When N$_{\mathrm{Ga}}$ in wurtzite GaN (charge +1, spin 1/2, about C3v symmetry, nucleus: Ga with 4 N at 1.95 to 1.97 Å, 5.57 Å from the atom with the most spin) is calculated with DD-PBE0 on HSE06 geometries (remark: the isotropic part lacks core polarization), the isotropic hyperfine parameter a(⁶⁹Ga) is -3.38 MHz and the dipolar hyperfine coupling T(⁶⁹Ga) (A∥ = A$_{iso}$ + 2T) is 0.21 MHz.
When P$_{\mathrm{O}}$ in monoclinic Ga$_2$O$_3$ (charge 0, spin 1/2, on the O site with 3 Ga at a mean 1.91 Å, about Cs symmetry, nucleus: Ga with 4 O at 1.84 to 1.87 Å, 3.06 Å from the atom with the most spin, mean of 2 alike) is calculated with DD-PBE0 on HSE06 geometries (remark: this charge is never the stable one; the isotropic part lacks core polarization), the isotropic hyperfine parameter a(⁶⁹Ga) is -28.5 MHz and the dipolar hyperfine coupling T(⁶⁹Ga) (A∥ = A$_{iso}$ + 2T) is 1.24 MHz.